formula & system & functional & remark & result \\
\hline
N substituting for O, with F added, near the a-SiO$_2$/a-InGaZnO$_4$ interface & within non-crystalline InGaZnO$_4$, 1.3 Å from interface no. 1 & TASK & one site in one model; a metastable level in HSE06; includes a wider rearrangement of the stack; an unsure charge correction; its depth differs with its charge; the same calculation in HSE06 missed its lab check & ε(+6/+5) − E$_{VBM}$, a-InGaZnO$_4$ 1.26 eV; ε(+4/+3) − E$_{VBM}$, a-InGaZnO$_4$ 1.32 eV \\
O vacancy with extra SH, near the a-Al$_2$O$_3$/a-InGaZnO$_4$ interface & within non-crystalline InGaZnO$_4$, 0.2 Å from interface no. 1 & HISS & one site in one model; the passivant doesn't stay bonded at the defect; an unsure charge correction; the same calculation in HSE06 missed its lab check & ε(+5/+3) − E$_{VBM}$, a-InGaZnO$_4$ 2.42 eV \\